DFT results

| formula | symmetry | theory | atomic volume [Å³ per atom] |
|---|---|---|---|
| TlAuTe$_{2}$ | P4/mbm | PBE | 33.9 |